| Compound | System | Theory | Remark | Result |
|---|---|---|---|---|
| N≡Si3 in place of •Si≡Si3 near the (001) Si/Si2N2O interface | 1.0 Å on the silicon side of interface no. 2 | HSE | one site in one model | net spin moment (charge state -1) 1 μB; length of the N atom's shortest bond, to Si (charge state -1) 1.671 Å; intrinsic atomic orbital (IAO) charge of the N atom (charge state -1) -1.08 e; largest Hirshfeld spin of one atom, on Si (charge state -1) 0.52 μB |
| isolated Co atom dissolved in a-SiOₓ of composition x = 1.75 | total cell charge +2, mean over cells of the lowest-energy site | r²SCAN | the glass is a bond-switching model | net spin moment 3 μB |
| a Ga vacancy near the interface of pseudomorphic Al0.5Ga0.5N on GaN(0001) | 4.2 Å into the GaN from interface 2, the N face, (000-1), of GaN against Al0.5Ga0.5N, at a site bonded to 4 N | HSE | one site in one model | net spin moment (charge state -1) 2 μB; shortest distance across the vacancy, N-N (charge state -1) 3.42 Å; largest Hirshfeld spin of one atom, on N (charge state -1) 0.74 μB |
| Zn replacing Hf near the interface of an amorphous HfO2 layer on amorphous In3GaZn2O8 | 6-coordinated site (all O) in amorphous In3GaZn2O8, 0.1 Å away from interface 1 | HSE | one site in one model | net spin moment (charge state -1) 1 μB; length of the Zn atom's shortest bond, to O (charge state -1) 1.994 Å; intrinsic atomic orbital (IAO) charge of the Zn atom (charge state -1) 1.52 e; largest Hirshfeld spin of one atom, on O (charge state -1) 0.57 μB |
| Cl interstitial near the SiO2/Si3N4 interface | 2.5 Å inside a-SiO2 from interface 2, coordinated by 1 N (q = +1) or 1 Si (q = -1) | HSE | one site in one model | net spin moment (charge state -1) 0.00 μB; length of the Cl atom's shortest bond, to Si (charge state -1) 2.373 Å; intrinsic atomic orbital (IAO) charge of the Cl atom (charge state -1) -0.52 e |
| O interstitial at SiO2/4H-SiC interfaces on the two polar faces | interface 1 of SiO2 on Si-face 4H-SiC (0001), 7.2 Å into the 4H-SiC, coordinated by 1 C and 2 Si in charge state +2 and by 4 Si in charge state -2 | HSE | one site in one model | net spin moment (charge state -1) 1 μB; length of the O atom's shortest bond, to Si (charge state -1) 1.748 Å; intrinsic atomic orbital (IAO) charge of the O atom (charge state -1) -0.78 e; largest Hirshfeld spin of one atom, on C (charge state -1) 0.33 μB |
| one O2 molecule on free-standing graphene with a divacancy | at the physisorption minimum | HSE06-D3(BJ) on r²SCAN+rVV10 geometries | the molecule can also react with the sheet | net spin moment 2 μB |
| P at the In site near the interface of pseudomorphic In0.5Ga0.5As on an InP(001) substrate | 3.8 Å into the InP from interface 1, site bonded to 4 P | HSE | one site in one model | net spin moment (charge state +1) 1 μB; length of the P atom's shortest bond, to P (charge state +1) 2.272 Å; intrinsic atomic orbital (IAO) charge of the P atom (charge state +1) 0.28 e; largest Hirshfeld spin of one atom, on P (charge state +1) 0.32 μB |
| C on O's site with added H near the interface of amorphous HfO2 on amorphous InGa3Zn2O8 | 6.8 Å into the amorphous InGa3Zn2O8 from interface 2 | HSE | one site in one model | net spin moment (charge state +3) 0.00 μB |
| complex of hydrogen with silicon-site nitrogen close to where HfO2 meets (001)-oriented Si | depth 1.8 Å in the Si, upper (001) face against HfO2, interface 1 | HSE | one site in one model; the passivant doesn't stay bonded at the defect | net spin moment (charge state +1) 1 μB; largest Hirshfeld spin of one atom, on Si (charge state +1) 0.51 μB |
| O vacancy with added F near the interface of monoclinic HfO2(001) on amorphous SiO2 | distance to interface 2 = 0.8 Å, in m-HfO2 | HSE | one site in one model | net spin moment (charge state +1) 0.00 μB; length of the F atom's shortest bond, to Hf (charge state +1) 2.032 Å; intrinsic atomic orbital (IAO) charge of the F atom (charge state +1) -0.46 e |
| an O vacancy with added 2 H near the interface of amorphous ZrO2 on amorphous SiO2 | 0.3 Å into the amorphous ZrO2 from interface 1 | HSE | one site in one model | net spin moment (charge state 0) 0.00 μB |
| V_Si defect in the near-interface region of SiO2-on-Si0.75Ge0.25(001) with Si0.75Ge0.25 pseudomorphically strained to Si | 7.8 Å from interface 1 on the Si0.75Ge0.25 side, at a site with 1 Ge and 3 Si nearest neighbours | HSE | one site in one model | net spin moment (charge state +1) 1 μB; shortest distance across the vacancy, Si-Ge (charge state +1) 2.79 Å; largest Hirshfeld spin of one atom, on Si (charge state +1) 0.25 μB |
| a Ge dangling bond (backed by three O) near the interface of GeO2 on Ge(111) | 5.9 Å into the amorphous GeO2 from interface 2 | HSE | one site in one model; its depth differs with its charge | net spin moment (charge state +1) 0.00 μB; length of the Ge atom's shortest bond, to O (charge state +1) 1.710 Å; intrinsic atomic orbital (IAO) charge of the Ge atom (charge state +1) 1.68 e |
| Ga dangling bond with three N back-bonds plus an added O atom near the interface between SiO2 and the polar faces of Al0.25Ga0.75N | 0.6 Å from interface 1 on the Al0.25Ga0.75N side, metal-face Al0.25Ga0.75N(0001) in contact with SiO2 | HSE | one site in one model; the passivant doesn't stay bonded at the defect; the defect moves or rebonds away from this site | net spin moment (charge state +1) 0.00 μB; length of the O atom's shortest bond, to N (charge state +1) 1.479 Å; intrinsic atomic orbital (IAO) charge of the O atom (charge state +1) -0.56 e |
| O vacancy with added H and OH near the interface of SiO2 on Si(001) (model 2) | 0.8 Å on the silicon side of interface no. 1 | HSE | one site in one model | net spin moment (charge state +2) 0.00 μB |
| O vacancy near the interface of ZrO2/SiO2 on Si(001) | d = 0.1 Å into a-SiO2 from the second SiO2–ZrO2 interface (#3), 3 Zr nearest neighbours | HSE | one site in one model | net spin moment (charge state 0) 0.00 μB; shortest distance across the vacancy, Zr-Zr (charge state 0) 3.09 Å |
| V_Ga-H complex near the interface of Al2O3 on As-terminated In0.5Ga0.5As(001) | at a depth of 5.4 Å in In0.5Ga0.5As, measured from interface 1 between its upper As-terminated (001) face and Al2O3 | HSE | one site in one model | net spin moment (charge state -1) 1 μB; length of the H atom's shortest bond, to As (charge state -1) 1.521 Å; intrinsic atomic orbital (IAO) charge of the H atom (charge state -1) 0.03 e; largest Hirshfeld spin of one atom, on As (charge state -1) 0.50 μB |
| O on Te's site beside O on Te's site across the layer in free-standing monolayer 2H-MoTe2 | - | HSE | such sites, shapes and spins missed their lab check | net spin moment (charge 0) 0.0 μB; net spin moment (charge -1) 1 μB |
| O on N's site with added H near the interface of Al2O3 on GaN(0001) | interface 2 (Al2O3 on N-polar GaN(000-1)), 6.2 Å into the GaN | HSE | one site in one model | net spin moment (charge state +1) 1 μB; largest Hirshfeld spin of one atom, on Ga (charge state +1) 0.29 μB |
| one In atom replacing Al in the vicinity of the bixbyite-type In2O3(001)/amorphous Al2O3 interface | 4-coordinated site (all O) in amorphous Al2O3, 1.7 Å away from interface 1 | HSE | one site in one model | net spin moment (charge state 0) 0.00 μB; length of the In atom's shortest bond, to O (charge state 0) 2.026 Å; intrinsic atomic orbital (IAO) charge of the In atom (charge state 0) 1.30 e |
| N replacing O near the interface of an amorphous Al2O3 layer on amorphous InGaZn4O7 | d = 0.3 Å from interface 1 into a-Al2O3, first shell 1 Al / 1 Ga / 2 Zn | HSE | one site in one model | net spin moment (charge state 0) 1 μB; length of the N atom's shortest bond, to Ga (charge state 0) 1.910 Å; intrinsic atomic orbital (IAO) charge of the N atom (charge state 0) -0.95 e; largest Hirshfeld spin of one atom, on N (charge state 0) 0.62 μB |
| C on Ga's site with added H near the interface of Si3N4 on the polar faces of GaN | interface 1 (Si3N4 on Ga-polar GaN(0001)), 5.7 Å into the GaN | HSE | one site in one model | net spin moment (charge state 0) 0.00 μB |
| a Ge vacancy near the interface of HfO2/SiO2 on Si0.75Ge0.25(001) strained to Si | 7.3 Å into the Si0.75Ge0.25 from interface 4, the lower (001) face of Si0.75Ge0.25 against SiO2, at a site bonded to 1 Ge + 3 Si | HSE | one site in one model; the defect moves or rebonds away from this site | net spin moment (charge state -2) 0.00 μB; shortest distance across the vacancy, Si-Si (charge state -2) 2.50 Å |
| interstitial H in the HfO2/Ge(001) interface region | 1.2 Å into the Ge from interface 2, the lower (001) face of Ge against HfO2, bonded to 1 O at charge +1, bonded to 1 O at charge -1 | HSE | one site in one model | net spin moment (charge state 0) 1 μB; length of the H atom's shortest bond, to Ge (charge state 0) 1.544 Å; intrinsic atomic orbital (IAO) charge of the H atom (charge state 0) -0.04 e; largest Hirshfeld spin of one atom, on Ge (charge state 0) 0.24 μB |
| an O vacancy with added S near the interface of amorphous La2O3 on amorphous SiO2 | 0.5 Å into the amorphous La2O3 from interface 1 | HSE | one site in one model; its depth differs with its charge | net spin moment (charge state -2) 0.00 μB; length of the S atom's shortest bond, to La (charge state -2) 2.857 Å; intrinsic atomic orbital (IAO) charge of the S atom (charge state -2) -0.62 e |
| N on O's site near the interface of amorphous Al2O3 on amorphous InGaZnO4 | 0.6 Å into the amorphous InGaZnO4 from interface 2, at a site bonded to 1 Al + 1 Ga + 1 In | HSE | one site in one model | net spin moment (charge state 0) 1 μB; length of the N atom's shortest bond, to Al (charge state 0) 1.827 Å; intrinsic atomic orbital (IAO) charge of the N atom (charge state 0) -0.70 e; largest Hirshfeld spin of one atom, on N (charge state 0) 0.75 μB |
| a Ge vacancy near the interface of Al2O3 on Ge(001) | 3.3 Å into the Ge from interface 1, the upper (001) face of Ge against Al2O3, at a site bonded to 4 Ge | HSE | one site in one model | net spin moment (charge state -2) 0.00 μB; shortest distance across the vacancy, Ge-Ge (charge state -2) 3.11 Å |
| interstitial H at the interfaces of SiO2 on both polar surfaces of GaN | 1.8 Å from interface 1 into the amorphous SiO2 layer, Ga-polar GaN(0001) in contact with a-SiO2, +1 charge state bonded to 1 O, -1 charge state bonded to 1 Si | HSE | one site in one model; its depth differs with its charge | net spin moment (charge state +1) 0.00 μB; length of the H atom's shortest bond, to O (charge state +1) 0.966 Å; intrinsic atomic orbital (IAO) charge of the H atom (charge state +1) 0.46 e |
| V_O + N near the Al2O3/Al0.25Ga0.75N(0001) interface | Al2O3/Al0.25Ga0.75N interface #1 (Ga-polar, (0001)), 0.8 Å on the amorphous Al2O3 side | HSE | one site in one model | net spin moment (charge state 0) 1 μB; length of the N atom's shortest bond, to Ga (charge state 0) 1.846 Å; intrinsic atomic orbital (IAO) charge of the N atom (charge state 0) -0.69 e; largest Hirshfeld spin of one atom, on N (charge state 0) 0.73 μB |
| nitrogen substituting for oxygen together with added hydrogen near the amorphous SiO2/amorphous InGaZnO4 interface | depth in a-InGaZnO4 = 3.0 Å, relative to interface 1 | HSE | one site in one model; its depth differs with its charge | net spin moment (charge state +4) 0.00 μB |
| a Si vacancy near the interface of pseudomorphic Ge on Si(001) | 2.1 Å into the Si from interface 1, at a site bonded to 4 Si | HSE | one site in one model | net spin moment (charge state 0) 0.00 μB; shortest distance across the vacancy, Si-Si (charge state 0) 2.89 Å |